Computed values

## Eu3Au [Pnma]
r2SCAN results
magnetization M: 5.69 μB per atom

## CoCr<sub>2</sub>GeO<sub>6</sub> [#146]
r2SCAN+U results
magnetization M: 0.30 μB per atom

## Y<sub>5</sub>Mg [#123]
r2SCAN results
magnetization M: 0.00 μB per atom

## CuOsF<sub>6</sub> [#163]
r2SCAN+U results
magnetization M: 0.38 μB per atom